formula, symmetry, system, method, average linear-response Hubbard U (r2SCAN) [eV], "metal–ligand ⟨V⟩ (LR, r2SCAN) [eV]"
MnZr2Se4, C2/m, element: Mn, r2SCAN+U+V, 5.45, 0.48
MgMnTe2, P-4m2, element: Mn, r2SCAN+U+V, 4.88, 0.05